Compound	Case	Theory	Remark	Mean length of the stretching bonds [Å]	Cartesian force constant between the bond's two atoms (along the bond) [eV/Å²]	Share of the named motion in the band [%]
α-cristobalite SiO2(101) with 4.9 single silanols per nm²	band of the symmetric N-C stretch of CH2 bonded to C and N (mixed with the rock of CH3 bonded to C; C-C stretch of CH3 bonded to C; one mode per cell) at the reacting site after the step O-H* + Hf(NEt2)4 → O-Hf(NEt2)3* + HNEt2, 1.6 nm² cell	r2SCAN+rVV10	the product may have lower forms	1.477	16.2	29